First-principles data

Within RPBE on rescaled r2SCAN geometries, one additional He atom incorporated in an amorphous TaN matrix (in one cell, at the highest saddle of the easiest endless path, with nearby atoms N 1.92, Ta 1.93, N 1.94, Ta 2.02, Ta 2.05, N 2.13 Å away, without zero-point energy) (remark: not checked against measurements; the chain of hops may not join up in DFT; for H in metallic glasses such barriers are mostly above the measured ones; a learned potential made the glass) is found to have a solution energy plus diffusion barrier per atom, from He gas of 4.61 eV and an Ea,diff of 3.85 eV. one additional H atom incorporated in an amorphous Ru80P20 matrix (average over simulation cells, zero-point energy not included) was studied in RPBE on rescaled r2SCAN geometries (remark: the same calculation in r2SCAN missed its lab check on diffusion barriers; for H in metallic glasses such barriers are mostly above the measured ones; a learned potential made the glass), where its overall activation barrier per atom for permeation from H2 in the gas phase equals 0.74 eV and its Ea,diff equals 0.60 eV. Within RPBE on rescaled r2SCAN geometries, one additional Cl atom incorporated in an amorphous Ta50Si20N30 matrix (average over simulation cells, zero-point energy not included) (remark: not checked against measurements; a lower path may have been missed; the chain of hops may not join up in DFT; for H in metallic glasses such barriers are mostly above the measured ones; a learned potential made the glass) is found to have an overall activation barrier per atom for permeation from Cl2 in the gas phase of 4.10 eV. one additional O atom incorporated in an amorphous Ti47N33O20 matrix (average over simulation cells, zero-point energy not included) was studied in RPBE on rescaled r2SCAN geometries (remark: not checked against measurements; a cell of the glass isn't fully settled; the settled glass's own saddles weren't calculated, which makes the barrier unsure; one hop may have a higher saddle; an unconverged hop may be higher; exchange with the host's own atoms wasn't searched, and may be easier; for H in metallic glasses such barriers are mostly above the measured ones; a learned potential made the glass), where its permeation activation energy (per atom, referenced to gas-phase triplet O2) equals -1.50 eV. Within r²SCAN, one additional C atom incorporated in an amorphous Al60Ti40 matrix (in one cell, at the highest saddle of the easiest endless path, with nearby atoms Al 1.94, Ti 2.01, Ti 2.01, Ti 2.07, Al 2.13 Å away, without zero-point energy) (remark: not checked against measurements; for H in metallic glasses such barriers are mostly above the measured ones; a learned potential made the glass) is found to have a permeation barrier per C atom with respect to diamond of 0.84 eV and an Ea,diff of 2.06 eV.